## a-InGaZnO (In:Ga:Zn = 2:1:2), O atom (neighbours Zn at 1.99 Å (which has 4 O), Zn at 1.99 Å (4 O), In at 2.16 Å (5 O), In at 2.26 Å (6 O); 2.7 Å from the defect) at interstitial H (charge 0; as H on metal; nearest metals Zn at 1.7 Å, In at 2.0 Å, Zn at 3.1 Å, In at 3.2 Å and Ga at 3.3 Å)
LAK on r2SCAN geometries results
remark: a learned potential made the glass; the structure isn't a minimum in HSE06; this form is never the stable one in HSE06
oxygen-17 isotropic hyperfine coupling (HFC): -27.0 MHz
¹⁷O hyperfine principal value (smallest in magnitude): -13.2 MHz
¹⁷O hyperfine tensor eigenvalue of second-largest magnitude: -13.4 MHz
largest-magnitude principal component of the oxygen-17 hyperfine interaction: -54.6 MHz